{"formula": "Li2HfCl6", "sg": "R-3, no. 148", "case": "-2% uniaxial strain along [11-20]", "xc": "HSE06+D3", "calculated band-gap energy [eV]": 5.5}
{"formula": "Mn3Ge", "sg": "I4/mmm, no. 139", "xc": "EV93", "remark": "not the ground state", "near-Fermi-level density of states (DOS, window half-width ≈ 0.2 eV) [states/eV per atom]": 0.546, "average Fermi velocity [10⁵ m/s]": 2.995, "electron spin polarization in an energy window around EF [%]": -30.31, "maximum spin magnetic moment on a single atom [μB]": 2.001, "measured": "ordered moment 3.3 μB (D0_22, for Mn, 298 K, composition Mn3.4Ge, site I, alternative solution)"}
{"formula": "Sc2Pd2PBiO2", "sg": "P4mm", "xc": "DFT (PBEsol)", "elastic modulus C33 [GPa]": 86.68, "elastic modulus C44 [GPa]": 0.79, "Hill-averaged Poisson ratio": 0.430}
{"formula": "Sc2NbVSi2", "sg": "P-4m2, no. 115", "xc": "r2SCAN+D3(BJ)", "mean atomic volume [Å³/atom]": 17}
{"formula": "ordered ZnSe0.75Te0.25", "sg": "R3m, no. 160", "xc": "Stillinger-Weber (force field)", "compression modulus [GPa]": 76}
{"formula": "HfTaSi2C4", "sg": "P3m1, no. 156", "xc": "SevenNet-0 (machine-learned potential)", "wavenumber of the lowest-lying optical phonon at the Brillouin zone centre (negative if imaginary) [cm⁻¹]": 52.49}
{"formula": "CaBiO2Cl", "sg": "Cmcm, no. 63", "xc": "DFT (LDA)", "conduction-band effective mass [m0]": 0.69}
{"formula": "Si5C", "sg": "P3m1, no. 156", "case": "at 2 GPa", "xc": "DFT (PBEsol)", "near-Fermi-level density of states (DOS, window half-width ≈ 0.2 eV) [states/eV per atom]": 0.149}
{"formula": "SrScSn", "sg": "P4/nmm, no. 129", "xc": "DFT (r2SCAN)", "calculated band-gap energy [eV]": 0.0}
{"formula": "ScCu4Ga", "sg": "Cmmm, no. 65", "case": "on the lattice of YCu4Ga", "xc": "DFT (r2SCAN)", "electrical resistivity at 300 K [μΩ-cm]": 17}
{"formula": "orthorhombic perovskite YInO3", "case": "+3% biaxial strain in the (001) plane", "xc": "r2SCAN+D3(BJ)-ATM", "E_strained − E_unstrained [meV per atom]": 18.96, "mean in-plane stress (negative in compression) [GPa]": 7.591}
{"formula": "RuNi2Al3", "sg": "P4/mmm, no. 123", "xc": "MS1", "near-Fermi-level density of states (DOS, window half-width ≈ 0.2 eV) [states/eV per atom]": 0.319}
{"formula": "LuScAs2O8", "sg": "I-4m2, no. 119", "case": "+3% shear strain between [001] and [100]", "xc": "DFT (PBEsol)", "calculated smallest direct gap [eV]": 3.798}
{"formula": "Co3PtN", "sg": "Pm-3m, no. 221", "xc": "DFT (PBEsol)", "remark": "without LO-TO splitting", "ω_max(Γ) [cm⁻¹]": 572}
{"formula": "Mg3NiO4", "sg": "Pm-3m, no. 221", "case": "+3% uniaxial strain along [110], other dimensions held", "xc": "DFT (r2SCAN)", "magnetic moment per atom [μB/atom]": 0.0}
{"formula": "ordered CaSn2Se2.5S0.5", "sg": "Cmmm, no. 65", "xc": "DFT (PBEsol)", "volumetric mass density [g/cc]": 5.277, "average nearest-neighbor distance [angstrom]": 2.911, "lattice parameter a [angstrom]": 5.898, "b lattice parameter [angstrom]": 17.77, "c lattice constant [angstrom]": 5.897, "avg. distance from S to its 6 NNs [angstrom]": 2.916}
{"formula": "Sc3HfZr2P6", "sg": "C2/m, no. 12", "xc": "HSEsol", "calculated band-gap energy [eV]": 0.0}
{"formula": "ordered Si2.5Ge0.5C2", "sg": "Cm, no. 8", "xc": "PET-OMAD-S (machine-learned potential)", "ΔHf [eV atom⁻¹]": 0.0}
{"formula": "Cu5In", "sg": "C2/m, no. 12", "case": "+1.5% biaxial strain in the (001) plane", "xc": "DFT (PBEsol)", "mean atomic volume [Å³/atom]": 13}
{"formula": "BeZn2SeTe2", "sg": "P3m1, no. 156", "xc": "DFT (r2SCAN)", "mean atomic volume [Å³/atom]": 25}
{"formula": "PbHg3ZnS5", "sg": "R3m, no. 160", "xc": "DFT (r2SCAN)", "remark": "without LO-TO splitting", "ω_max(Γ) [cm⁻¹]": 319}
{"formula": "CaTiPt2Sn", "sg": "I-4m2, no. 119", "xc": "hybrid DFT (HSE06)", "ΔHf [eV atom⁻¹]": -0.9}
{"formula": "NbAg2Au", "sg": "I4/mmm", "xc": "DFT (r2SCAN)", "Debye temperature from elastic constants [K]": 242.9}
{"formula": "ordered ZnSn0.5Si0.5As2", "sg": "I-42m, no. 121", "case": "at 1.5 GPa", "xc": "DFT (PBEsol)", "mean atomic volume [Å³/atom]": 23}